r2SCAN+rVV10 predicts that an isolated slab with 8 metal-atom layers built from bulk ferroelectric Pca21 ZrO2 in the (101) orientation (c as polar axis, positive polar surface functionalized with OH⁻ and negative one with H⁺, areal density 2 per 37 Å² each) (remark: not checked against measurements; the bare film is only metastable; it may have no barrier to the lower form; sensitive to the arrangement of H; only metastable) has an ionization potential change ΔI compared with the bare slab (bulk valence band top to vacuum level, both faces averaged) of -1.23 eV.